Simulation summary

## Al3 N4 Y1 in Cm, no. 8, substitutional In on the Al site (In_Al), chemically ordered alloy, 2a site, 4 N neighbors, mean bond length 1.96 Å
r²SCAN results
r_min(In–N), charge state q = 0: 2.14 Å
distance of the In atom from the lattice site, charge 0: 0.05 Å
r_min(In–N), charge state q = -2: 2.27 Å
distance of the In atom from the lattice site, charge -2: 0.14 Å

## h-BN in P63/mmc, In on B's site
DD-RSH-CAM results
remark: this charge state isn't settled
r_min(In–N), charge state q = +2: 2.04 Å
distance of the In atom from the lattice site, charge +2: 1.32 Å